Calculated properties

At the PET-MAD-S 1.6 (machine-learned potential) level, Cs3TaSe2Po2 (Fmm2) shows a shear modulus (VRH average) of 4.49 GPa, an E$_{Hill}$ of 12.09 GPa, a Voigt-Reuss-Hill Poisson ratio ν$_{VRH}$ of 0.344, a speed of sound (longitudinal, polycrystalline) of 1.900 km s⁻¹, a speed of sound (shear waves, polycrystal) of 0.925 km s⁻¹ and a Debye temperature derived from elastic moduli of 86.58 K.
According to PET-OMAD-S (machine-learned potential), Cu$_2$BeGeTe$_4$ (I-42m) has a V/N of 25 A^3/atom.
According to r2SCAN meta-GGA, tetragonal molybdenum digermanide has a basal-plane ρλ of 65.52 10⁻¹⁶ Ω m² and a ρ$_{0λ}$ along c of 46.17 10⁻¹⁶ Ω m².
At the SevenNet-l3i5 (machine-learned potential) level, Mo4CuAl3 (P3m1) shows a lowest q = 0 optical phonon frequency ν$_{opt}$ (minus sign if imaginary) of -63.15 1/cm.
According to r2SCAN meta-GGA, CdB2GeO6 (R-3) (remark: doubtful) has an orientationally averaged effective hole mass (harmonic average) of 1.666 m_0.
At the r2SCAN+D3(BJ) level, 2H-stannic sulfide (uniaxial [1-100] strain of -1%) shows a lattice parameter a of 3.633 Å, a lattice constant c of 5.963 Å, a density of 4.426 g/cm^3, a nearest-neighbor distance averaged over all atoms of 2.555 Å, a minimum first-shell coordination distance d$_{min}$ of S of 2.555 Å and a maximum first-shell bond length around sulfur of 2.570 Å. Experiment gives unstrained SnS2 (C6 (CdI2 type), P-3m1) a = 3.66 Å. Experiment gives unstrained SnS2 (hexagonal, P-3m1) a density of 4.5 g/cm³.
According to MS-B86bl, Ti$_2$CuRu (Fm-3m) (in the unit cell of RuCuAl$_2$) has a mean density of states in a window of roughly ±0.2 eV centred on E$_F$ of 0.672 states/eV per atom and an average Fermi velocity of 3.644 10⁵ m/s.
According to MACE-MPA-0 (machine-learned potential), Sr2Ru4Si2AsP (Amm2) (-1% uniaxial strain along [010]) has a V/N of 19 A^3/atom.